Calculated properties

* ZnTe (P6422), (11-20) surface, 11.4 Å film: DFT-HSE06 average nearest-neighbor distance 2.628 angstrom, film thickness measured between the outermost atomic centers 11.27 angstrom, minimum interatomic distance 2.521 angstrom
* MoTa4 (R-3m, no. 166), (0001) surface plane, film thickness 14.1 Å: DFT-r2SCAN average nearest-neighbor distance 2.733 angstrom, film thickness measured between the outermost atomic centers 12.79 angstrom, minimum interatomic distance 2.626 angstrom
* Cu3Ni (R-3m, no. 166), (11-20) surface plane, film thickness 6.2 Å: DFT-PBEsol average nearest-neighbor distance 2.414 angstrom, film thickness measured between the outermost atomic centers 4.910 angstrom, minimum interatomic distance 2.311 angstrom
* ZnSe (Pmmn, no. 59), (100) surface plane, film thickness 8.0 Å: DFT-HSE06 average nearest-neighbor distance 2.419 angstrom, film thickness measured between the outermost atomic centers 6.410 angstrom, minimum interatomic distance 2.394 angstrom
* Y2NBi, (100) film, about 11 Å thick (on the ordered crystal's own axes), with Lu for the outermost Y: DFT-PBEsol average nearest-neighbor distance 2.440 angstrom, thickness between the outermost atoms 9.295 angstrom, separation between a replacement atom and the closest atom in the rest of the thin film 2.176 angstrom
* Au2SrP (I-4m2, no. 119), (100) surface plane, film thickness 6.5 Å: DFT-PBEsol average nearest-neighbor distance 2.550 angstrom, film thickness measured between the outermost atomic centers 4.629 angstrom, minimum interatomic distance 2.353 angstrom
* ordered SrMg0.5Zn0.5 (P4/mmm, no. 123), (110) surface plane, film thickness 13.7 Å: DFT-r2SCAN average nearest-neighbor distance 3.346 angstrom, film thickness measured between the outermost atomic centers 11.25 angstrom, minimum interatomic distance 3.201 angstrom
* NiSrGe3 (I4mm, no. 107), (100) surface plane, film thickness 6.5 Å: DFT-r2SCAN average nearest-neighbor distance 2.546 angstrom, film thickness measured between the outermost atomic centers 4.525 angstrom, minimum interatomic distance 2.298 angstrom
* CoNiCu2 (P-6m2), (11-20) surface, 3.7 Å film: DFT-r2SCAN average nearest-neighbor distance 2.352 angstrom, film thickness measured between the outermost atomic centers 2.412 angstrom, minimum interatomic distance 2.187 angstrom
* SrPdNiGa5 (Imm2), (010) surface, 14.2 Å film: DFT-r2SCAN average nearest-neighbor distance 2.513 angstrom, film thickness measured between the outermost atomic centers 13.18 angstrom, minimum interatomic distance 2.267 angstrom
* Al2PAs (I-42d), (110) surface, 5.9 Å film: DFT-HSE06 average nearest-neighbor distance 2.362 angstrom, film thickness measured between the outermost atomic centers 4.450 angstrom, minimum interatomic distance 2.315 angstrom
* ScY4Se4 (I4/m, no. 87), (110) surface plane, film thickness 18.5 Å: DFT-r2SCAN average nearest-neighbor distance 2.756 angstrom, film thickness measured between the outermost atomic centers 17.45 angstrom, minimum interatomic distance 2.683 angstrom
* NiCu3Al (R3m), (11-20) surface, 6.5 Å film: DFT-PBEsol average nearest-neighbor distance 2.426 angstrom, film thickness measured between the outermost atomic centers 5.766 angstrom, minimum interatomic distance 2.292 angstrom
* Au2Ag7Ga2 (C2/m), (010) surface, 8.0 Å film: DFT-PBEsol average nearest-neighbor distance 2.604 angstrom, film thickness measured between the outermost atomic centers 7.153 angstrom, minimum interatomic distance 2.523 angstrom
* TlYMg, slab cut parallel to the (10-10) plane, thickness ~13 Å, Au replacing the outermost Tl atoms: DFT-PBEsol average nearest-neighbor distance 2.864 angstrom, thickness between the outermost atoms 11.35 angstrom, separation between a replacement atom and the closest atom in the rest of the thin film 2.643 angstrom
* Mo3Ta4 (R-3m, no. 166), (0001) surface plane, film thickness 6.5 Å: DFT-r2SCAN average nearest-neighbor distance 2.662 angstrom, film thickness measured between the outermost atomic centers 5.099 angstrom, minimum interatomic distance 2.550 angstrom
* La3Ni4Si2 (C2/m), (110) surface, 14.9 Å film: DFT-r2SCAN average nearest-neighbor distance 2.462 angstrom, film thickness measured between the outermost atomic centers 13.93 angstrom, minimum interatomic distance 2.222 angstrom
* Ba2GeO2S2 (P21/m, no. 11), (010) surface plane, film thickness 9.2 Å: DFT-HSE06 average nearest-neighbor distance 2.123 angstrom, film thickness measured between the outermost atomic centers 8.223 angstrom, minimum interatomic distance 1.754 angstrom
* Ta2Zr (P63/mmc, no. 194), (10-10) surface plane, film thickness 4.8 Å: DFT-r2SCAN average nearest-neighbor distance 2.784 angstrom, film thickness measured between the outermost atomic centers 3.054 angstrom, minimum interatomic distance 2.682 angstrom
* SnAg2BeSe4 (I-4, no. 82), (100) surface plane, film thickness 11.8 Å: DFT-r2SCAN average nearest-neighbor distance 2.383 angstrom, film thickness measured between the outermost atomic centers 12.18 angstrom, minimum interatomic distance 2.195 angstrom
* MgSnN2 (I-42d), (110) surface, 3.4 Å film: DFT-HSE06 average nearest-neighbor distance 1.937 angstrom, film thickness measured between the outermost atomic centers 1.822 angstrom, minimum interatomic distance 1.922 angstrom
* Ti2Co2Al (P4/mbm), (100) surface, 13.5 Å film: DFT-r2SCAN average nearest-neighbor distance 2.436 angstrom, film thickness measured between the outermost atomic centers 12.37 angstrom, minimum interatomic distance 2.336 angstrom
* ZrCo2Ni4, (101) film, about 11 Å thick (on the ordered crystal's own axes), with Pd for the outermost Ni: DFT-PBEsol average nearest-neighbor distance 2.354 angstrom, thickness between the outermost atoms 9.948 angstrom, separation between a replacement atom and the closest atom in the rest of the thin film 2.407 angstrom
* In7Mg2 (P-31m, no. 162), (0001) surface plane, film thickness 14.6 Å: DFT-r2SCAN average nearest-neighbor distance 3.148 angstrom, film thickness measured between the outermost atomic centers 12.28 angstrom, minimum interatomic distance 3.101 angstrom
* CrTaGe (P-62m, no. 189), (10-10) surface plane, film thickness 5.8 Å: DFT-PBEsol average nearest-neighbor distance 2.510 angstrom, film thickness measured between the outermost atomic centers 4.219 angstrom, minimum interatomic distance 2.401 angstrom
* Fe2Ir3 (R-3m), (10-11) surface, 9.2 Å film: DFT-r2SCAN average nearest-neighbor distance 2.538 angstrom, film thickness measured between the outermost atomic centers 8.431 angstrom, minimum interatomic distance 2.470 angstrom
* LaC8 (P6/mmm), (10-11) surface, 9.5 Å film: DFT-r2SCAN average nearest-neighbor distance 1.542 angstrom, film thickness measured between the outermost atomic centers 7.448 angstrom, minimum interatomic distance 1.421 angstrom
* ZnInF6 (R-3), (11-20) surface, 10.5 Å film: DFT-r2SCAN average nearest-neighbor distance 1.918 angstrom, film thickness measured between the outermost atomic centers 11.36 angstrom, minimum interatomic distance 1.778 angstrom
* Ag3Pt2 (R-3m, no. 166), (10-11) surface plane, film thickness 9.6 Å: DFT-r2SCAN average nearest-neighbor distance 2.746 angstrom, film thickness measured between the outermost atomic centers 8.386 angstrom, minimum interatomic distance 2.641 angstrom
* AuMg2BaSi (I4mm, no. 107), (100) surface plane, film thickness 4.5 Å: DFT-r2SCAN average nearest-neighbor distance 2.688 angstrom, film thickness measured between the outermost atomic centers 2.876 angstrom, minimum interatomic distance 2.423 angstrom
* Pd3S2 (R32), (10-11) surface, 8.7 Å film: DFT-r2SCAN average nearest-neighbor distance 2.386 angstrom, film thickness measured between the outermost atomic centers 6.527 angstrom, minimum interatomic distance 2.357 angstrom
* HgBeS2 (Pna21, no. 33), (100) surface plane, film thickness 16.0 Å: DFT-HSE06 average nearest-neighbor distance 2.181 angstrom, film thickness measured between the outermost atomic centers 14.50 angstrom, minimum interatomic distance 1.984 angstrom